According to r²SCAN+rVV10, the etch step (*O)3SiH + H2O(g) → (*O)2SiH(OH) + *OH (H2O breaking the Si-O back bond) on α-cristobalite SiO2(101) with 4.9 Si-H per nm² (1.63 nm² cell) has a barrier ZPE correction (referenced to the adsorbed initial state) of -0.07 eV, a zero-point energy difference, transition state minus isolated reactants of -0.01 eV, a ZPE(adsorbed reactant state) − ZPE(separated reactants) of 0.07 eV and a ZPE(product) − ZPE(separated reactants) of 0.08 eV.